Simulation summary

Si (Fd-3m), cleavage through a sheet of interstitial H in the (111) plane, 3.9 H per nm² or 1 per 2 primitive cells of the plane, neutral cell, cut between atomic planes 2.36 Å apart, with H in the crystal before cleaving by r2SCAN (remark: on a k-mesh that may miss the band edges) -> calculated bandgap with any defect states taken into account 0.00 eV